At the GGA-PBEsol level, MgZnW2O8 (space group P2) (+1% uniaxial strain along [001], other dimensions held) shows an electron effective mass of 1.85 m_e.